Computed values

clean (0001) surface of Co, reaction AlMe2* → AlMe* + Me* (further dissociation; following AlMe3 → AlMe2* + Me*; the grafted Al is bonded to three Co of the surface), periodic surface cell, 0.84 nm² by RPBE//r2SCAN+rVV10 (remark: not checked against measurements) -> activation barrier (largest rise from a minimum to a saddle) 0.26 eV, reverse barrier 0.47 eV
4H-SiC(11-20) that is otherwise covered with H, reaction H(g) + CH3* → CH4(g) (abstraction by a radical) at a surface Si atom, with an H-terminated C neighbour, 1.07 nm² supercell by r2SCAN+rVV10 (remark: this method missed its lab check on barriers) -> activation barrier (from the adsorbed state) 0.78 eV, transition-state energy (relative to the separated reactants) 0.75 eV, reverse barrier (from the adsorbed products) 1.94 eV, overall barrier (largest rise from any state to a later one, desorption included) 0.78 eV
fluorinated bixbyite In2O3(111), with 3.4 F per nm², ligand transfer F* + AlCl(CH3)2 → CH3* + AlFCl(CH3), which hands CH3 to a top In atom (originally bonded to 3 O and 3 F), 1.78 nm² cell by ωB97M-V//r2SCAN+rVV10 (remark: r2SCAN+rVV10 missed its lab check on barriers; a higher saddle may lie on the way; the barrier may be largely the molecule's release from another site; the reagent may bind far more strongly at the surface's O) -> activation barrier (from the adsorbed state) 1.74 eV, overall barrier (largest rise from any state to a later one, desorption included) 3.02 eV
β-Si3N4(0001) with 6.0 NH2 and 6.0 NH per nm², reaction N-H* + PO(OMe)3 → N-PO(OMe)2* + MeOH (first ligand exchange), 1.50 nm² cell by HSE06-D3(BJ)//r2SCAN+rVV10 with a CCSD(T) cluster correction (remark: r2SCAN+rVV10 missed its lab check on barriers) -> activation barrier (from the adsorbed state) 1.86 eV, transition-state energy (relative to the separated reactants) 1.18 eV, reverse barrier (from the adsorbed products) 1.91 eV, overall barrier (largest rise from any state to a later one, desorption included) 1.86 eV